DFT results

Task: estimate the PBEsol result for chalcopyrite CuInTe2 (+2% biaxial strain parallel to (001)).
Answer: energy relative to the unstrained cell 3.972 meV/atom and mean in-plane stress, positive in tension 1.084 GPa

Task: estimate the PET-OMat-S (machine-learned potential) result for NaLiZnS2 (P3m1) (-0.75% biaxial strain in the (0001) plane).
Answer: energy relative to the unstrained cell 0.681 meV/atom and mean in-plane stress, positive in tension -0.792 GPa

Q: What does PBEsol give for Li2CaPbCl6 (R3) (ε_[0001] = -3%, uniaxial)?
A: The energy relative to the unstrained cell is 1.794 meV/atom and the uniaxial stress, positive in tension is -0.730 GPa.

Q: What does MACE-MPA-0 (machine-learned potential) give for K4CdCl6 (R-3c) (+1.5% biaxial strain parallel to (0001))?
A: The energy relative to the unstrained cell is 1.331 meV/atom and the mean in-plane stress, positive in tension is 0.456 GPa.

Task: estimate the PET-OMat-S (machine-learned potential) result for Ti4Mn3Ru (Pmmm) (-1.6% biaxial strain parallel to (001)).
Answer: energy relative to the unstrained cell 5.791 meV/atom and mean in-plane stress, positive in tension -4.345 GPa

Task: estimate the PBEsol result for Pb8S5SeTe2 (P2/m) (uniaxial ε_[001] = +4.5%, ε⊥ = 0).
Answer: energy relative to the unstrained cell 12.91 meV/atom and uniaxial stress, positive in tension 3.380 GPa

Q: What does PET-MAD-S 1.6 (machine-learned potential) give for Ta2W3C2N3 (Amm2) (under biaxial strain of -4.5% in the (010) plane, other dimensions fixed)?
A: The energy relative to the unstrained cell is 118.0 meV/atom and the mean in-plane stress, positive in tension is -44.80 GPa.

Q: What does SevenNet-l3i5 (machine-learned potential) give for Ba2TiSnO6 (Fm-3m) (under biaxial strain of -2.25% in the (001) plane, other dimensions fixed)?
A: The energy relative to the unstrained cell is 16.70 meV/atom and the mean in-plane stress, positive in tension is -9.097 GPa.

Q: What does rev-vdW-DF2 give for SrAg2SeTe (P3m1) (-3% biaxial strain parallel to (10-10))?
A: The energy relative to the unstrained cell is 10.33 meV/atom and the mean in-plane stress, positive in tension is -2.043 GPa.

Q: What does PET-MAD-S 1.6 (machine-learned potential) give for Zr2AuGa3 (R-3m) (under biaxial strain of +2.4% in the (11-20) plane, other dimensions fixed)?
A: The energy relative to the unstrained cell is 19.10 meV/atom and the mean in-plane stress, positive in tension is 6.926 GPa.

Q: What does r²SCAN give for MgZnGeSiAs4 (I-4) (ε_[110] = +1.2%, uniaxial)?
A: The energy relative to the unstrained cell is 0.937 meV/atom and the uniaxial stress, positive in tension is 1.073 GPa.

Task: estimate the MACE-MPA-0 (machine-learned potential) result for ZrTiIr4Cu2 (P4/mmm) (under biaxial strain of +2% in the (100) plane, other dimensions fixed).
Answer: energy relative to the unstrained cell 18.48 meV/atom and mean in-plane stress, positive in tension 9.512 GPa